First-principles data

We ran scalar-relativistic LDA on the isolated neutral Ca–Tl diatomic system (lowest-energy electronic solution found, vs. two non-interacting atoms) (remark: not checked against measurements) and found that its interaction energy (0.7 Å apart) is 729.4 eV, its interaction energy (0.8 Å apart) is 439.1 eV and its interaction energy (0.9 Å apart) is 275.5 eV. When the isolated neutral Y–Tc diatomic system (lowest-energy electronic solution found, vs. two non-interacting atoms) is calculated with scalar-relativistic CCSD(T) (remark: not checked against measurements), the interaction energy (1 Å apart) is 186.0 eV, the interaction energy (1.1 Å apart) is 112.9 eV, the interaction energy (1.2 Å apart) is 68.36 eV, the interaction energy (1.3 Å apart) is 40.76 eV, the interaction energy (1.4 Å apart) is 23.41 eV and the interaction energy (1.5 Å apart) is 12.57 eV. When an isolated pair of neutral Sr and In atoms (lowest electronic state found, relative to the separate atoms) is calculated with scalar-relativistic LDA (remark: not checked against measurements), the interaction energy (0.3 Å apart) is 10955.3 eV, the interaction energy (0.35 Å apart) is 7496.3 eV, the interaction energy (0.4 Å apart) is 5240.0 eV, the interaction energy (0.45 Å apart) is 3699.7 eV, the interaction energy (0.5 Å apart) is 2699.1 eV and the interaction energy (0.6 Å apart) is 1550.5 eV. When the isolated neutral Li–Mo diatomic system (lowest-energy electronic solution found, vs. two non-interacting atoms) is calculated with scalar-relativistic PBE0 (remark: not checked against measurements), the interaction energy (0.35 Å apart) is 790.8 eV, the interaction energy (0.4 Å apart) is 563.7 eV, the interaction energy (0.45 Å apart) is 408.4 eV, the interaction energy (0.5 Å apart) is 301.5 eV, the interaction energy (0.6 Å apart) is 173.3 eV and the interaction energy (0.7 Å apart) is 105.8 eV.